Simulation summary

Crystal; Case; Functional; Remark; Result
Ru(0001), with a full layer of H in fcc hollows; tricarbonyl(trimethylenemethane)ruthenium adsorbed, 1.01 nm² cell, gas at 10 Pa; transition-state theory on rev-vdW-DF2//r2SCAN+rVV10; "not checked against measurements; another reaction may be faster"; log10(equilibrium coverage) of the molecularly adsorbed species at 250 °C, as a fraction of sites and with reactions neglected -9.7
amorphous HfO2 with 6.7 OH/nm²; "trimethylgallium adsorbed on a full inhibitor layer of aniline (bound by aniline + OH* → C6H6N* + H2O; 4.2 per nm²), simulation cell cross-section 1.19 nm²"; r2SCAN+rVV10; "not checked against measurements; one patch of a glass that a learned potential made"; adsorption energy for molecular (undissociated) adsorption, negative if favorable -0.57 eV
Mo(110) (clean surface); dimethylbis(methylcyclopentadienyl)hafnium adsorbed, simulation cell cross-section 1.12 nm²; r2SCAN+rVV10; the adsorbed molecule has a nearly broken bond; "shortest distance from the molecule's Hf to the surface's Mo 2.79 Å; shortest distance from the molecule's C to the surface's Mo 2.33 Å; shortest distance from the molecule's H to the surface's Mo 1.95 Å; max. Δd/d_0 of the molecule's Hf-C bonds on adsorption 57 %; net charge of the adsorbed molecule by Bader charge analysis -1.23 e"
bare cubic TaN(100), distorted versus amorphous SiO2 with 4.1 OH per nm²; initial uptake of (benzene)(1,3-cyclohexadiene)ruthenium with no inhibitor, precursor at 10 Pa; transition-state theory on rev-vdW-DF2//r2SCAN+rVV10 (no better than guessing on published processes); "this method missed its lab check on sticking probabilities; first steps on ideal surfaces, not a film's selectivity; one patch of a glass that a learned potential made; the limits are for a further step that takes 1 s or no time; the slab has a lower form; this approach missed its lab check on selectivity; uptake on SiO2 may be too low; uptake on TaN(100) may be too high"; "lower limit of lg(r_TaN(100)/r_SiO2) at 150 °C 2.7; lower limit of lg(r_TaN(100)/r_SiO2) at 250 °C 3.2; lower limit of lg(r_TaN(100)/r_SiO2) at 350 °C 3.6; log10(r_TaN(100)/r_SiO2) upper bound (150 °C) 6.0; log10(r_TaN(100)/r_SiO2) upper bound (250 °C) 8.6; log10(r_TaN(100)/r_SiO2) upper bound (350 °C) 10.3"
amorphous SiO2 with 4.1 OH/nm²; "bis(ethylcyclopentadienyl)ruthenium adsorbed on a full inhibitor layer of (dimethylamino)dimethyl(3,3,3-trifluoropropyl)silane (bound by SiMe2(C2H4CF3)(NMe2) + H* → SiC5H10F3* + C2H7N; 2.1 per nm²), simulation cell cross-section 1.45 nm²"; transition-state theory on r2SCAN+rVV10; "not checked against measurements; one patch of a glass that a learned potential made; the slab has a lower form; with estimated vibrations"; "Arrhenius parameter E_a of molecular desorption at 250 °C 0.70 eV; log10 A (s⁻¹), molecular desorption, 250 °C 18.2; 150 °C rate constant for desorption as the intact molecule, as log10(k/s⁻¹) 9.9; 250 °C rate constant for desorption as the intact molecule, as log10(k/s⁻¹) 11.5; 350 °C rate constant for desorption as the intact molecule, as log10(k/s⁻¹) 12.6"
clean c-TaN(100), distorted; reaction Ru(EtCp)(dmpd) → Ru(EtCp)* + dmpd* (Ru(EtCp)(dmpd) = (2,4-dimethylpentadienyl)(ethylcyclopentadienyl)ruthenium), simulation cell cross-section 1.54 nm²; RPBE//r2SCAN+rVV10; "r2SCAN+rVV10 missed its lab check on barriers; a higher saddle may lie on the way; a structure isn't fully relaxed; an unconfirmed saddle; crowded by its periodic images; its electronic state is in doubt; the adsorbed molecule has a nearly broken bond; the ideal slab's distortion is peculiar to this cell"; barrier height measured from the adsorbed state 0.76 eV
amorphous WO3 with 4.1 OH per nm² (a model of tungsten's native oxide), carrying the product of O-H* + Ru(C6H6)(chd) → O-Ru(C6H6)(chd·H)*; reaction Ru(C6H6)(chd·H)* + H2 → Ru(chd·H)(H2)* + C6H6 (with the co-reactant's H-H bond parted), simulation cell cross-section 1.46 nm²; optB88-vdW//r2SCAN+rVV10; "not checked against measurements; one patch of a glass that a learned potential made"; net reaction energy with reactants and products at infinite separation 0.25 eV
W(110) + (2×1)-O(3-fold hollow) at θ = 1/2; reaction Ru(tmm)(CO)3 → Ru(CO)3* + tmm* (Ru(tmm)(CO)3 = tricarbonyl(trimethylenemethane)ruthenium), simulation cell cross-section 1.13 nm²; optB88-vdW//r2SCAN+rVV10; "r2SCAN+rVV10 missed its lab check on barriers; a bond of the adsorbed molecule is much longer than in the gas; a lower, reacted state exists; a structure isn't fully relaxed; the saddle covers only part of the step; the saddle may be that of another motion"; barrier height measured from the adsorbed state 0.84 eV